DFT results

[GGA-PBEsol] Rb₂NaLaF₆ [I4/m] (remark: doubtful): hole eff. mass (directional harmonic avg.) = 7.496 m_e
[HSE] Cd₂Zn₂SSe₃ [Amm2], neutral vacant Cd site, 32-atom supercell, elemental reference states (remark: doubtful: it includes the strain energy of another functional's geometry): energy of formation = 4.19 eV
[r²SCAN] BaCuAs [P-6m2]: VRH shear modulus G = 37.44 GPa, aggregate Young's modulus Y (VRH) = 92.19 GPa, stiffness matrix element C11 = 120.2 GPa, stiffness matrix element C12 = 35.53 GPa, stiffness matrix element C13 = 25.47 GPa, stiffness matrix element C33 = 104.1 GPa
[GGA-PBEsol] Hf₂TiCrN₄ [I4̄m2]: mean density of states in a window of roughly ±0.4 eV centred on E_F = 0.444 states/eV per atom, spin polarization ratio near the Fermi energy = 16.16 %, maximum local spin moment = 2.292 μB
[r²SCAN] Y5PtAu4 [P4/mmm], (110) surface, 10.0 Å film: E_vac − E_F = 3.30 eV
[GGA-PBEsol] NbMo₂WIr₈Al₄ [I4/mmm]: mean atomic volume = 14.1 Å³/atom
[GGA-PBEsol] ErPd2Sn [Fm-3m]: calculated electronic band gap = 0.00 eV [observed: band gap = 0 eV (a metal, no gap)]
[r²SCAN] ThRhSb [F4̄3m], substitutional Te on the Sb site, sublattice concentration 1/8: unit-cell parameter a = 6.704 Å, ⟨d⟩ from the doped site to its 4 NNs = 2.949 Å, change in cell volume per atom = 0.012 %